According to GGA-PBE, Pt4SiGe3 (space group Pm) (+1% biaxial strain in the (100) plane, other dimensions held) has a N(E) within ~0.2 eV of EF of 0.253 states/eV per atom.
According to MEAM (force field), trigonal Pt2Al3 (space group P-3m1) ((0001)-plane biaxial strain: -2.4%, cell clamped out of plane) has a min. optical phonon freq. at Γ (imag. as negative) of 145.9 cm-1.
At the DFT-LDA level, trigonal In6As5Sb (space group P3m1) shows a cell volume per atom of 28.7 Å3/atom.
At the PET-OMat-S (machine-learned potential) level, YScAlN3 (space group Cmmm) (remark: without LO-TO splitting) shows a highest Γ-point phonon frequency of 742 cm-1.
According to HSE06@PBE, tetragonal PbZnSnSe4 (space group I-4) ([001] axis strained uniaxially by -1%) has a theoretical bandgap of 1.13 eV.
According to SevenNet-0 (machine-learned potential), cubic perovskite caesium cadmium fluoride (space group Pm-3m) (remark: without LO-TO splitting) has a highest Γ-point phonon frequency of 325 cm-1.
At the rVV10 level, rhombohedral GeScSbS4 (space group R3m) shows a length of lattice vector a of 3.808 Å, a lattice constant c of 38.51 Å, a density of 3.786 g cm⁻³ and an average nearest-neighbour interatomic distance of 2.594 Å.
At the r2SCAN meta-GGA level, cubic ordered In0.75Ga0.25Bi (space group P-43m) shows a N(E) within ~0.2 eV of EF of 0.067 states/eV per atom.